crystal & system & theory & remark & result \\
\hline
adsorbed H2O2 on Co(0001) & - & RPBE//rev-vdW-DF2 & the same calculation in rev-vdW-DF2 missed its lab check; some starts fell apart, so it may be short-lived & energy of adsorption (negative = exothermic) -0.05 eV; ΔE_form (ref. H2O(g) and H2(g)) 3.44 eV \\
bare monoclinic-phase HfO2 (001) substrate & surface Hf atom (bonded to 5 O, and to F of the adsorbate; 0.9 Å below the adsorbate-free surface's top heavy atom) beside intact adsorbed WF6, θ = 0.95 nm⁻² & r²SCAN+rVV10 & the surface is metastable, as it has a lower form; at best metastable, as a reacted form is lower; a bond of the surface opens & Hf-O bond length (min) 1.99 Å; length of the longest hafnium–oxygen bond 2.26 Å; Hf–F bond length to the adsorbate 2.36 Å \\